Computed values

At the r²SCAN level, fcc Cu Σ9 (114)[1$\bar{1}$0] symmetrical tilt grain boundary with Al impurity (substituting on the most compressed Cu site, one solute atom per 1.08 nm²) (remark: this method missed its lab check) shows a segregation energy relative to a substitutional site in bulk Cu (negative = favorable segregation) of 0.03 eV.
At the r²SCAN level, interfacial Ge at coincident Cu(111)/Ru(0001) (one solute atom per 0.72 nm², matched at 13:12 surface cells, rotated by 16.1°, Ru strained by -2.7% and -2.7%) (remark: not checked against measurements; an idealized interface, with no sites tried inside the Ru) shows a segregation energy at the most stable site, relative to a substitutional site in bulk Cu (negative = favorable segregation) of -0.42 eV.
At the r²SCAN level, P at the Cu(111)/β-Si$_3$N$_4$(0001) coincidence interface (one solute atom per 0.50 nm², matched at 9:1 surface cells, rotated by 0°, Si3N4 strained by -0.3% and -0.3%) (remark: not checked against measurements; an idealized interface, with no sites tried inside the Si3N4) shows a segregation energy at the most stable site, relative to a substitutional site in bulk Cu (negative = favorable segregation) of -0.52 eV.
At the r²SCAN level, interfacial Sn in the Cu(111)/Ta-TaN(0001) coincidence interface (Ta-terminated TaN, WC structure type) (one solute atom per 0.66 nm², matched at 4:3 surface cells, rotated by 30°, TaN strained by -0.6% and -0.6%) (remark: not checked against measurements; an idealized interface, with no sites tried inside the TaN) shows a segregation energy at the most stable site, relative to a substitutional site in bulk Cu (negative = favorable segregation) of -0.10 eV.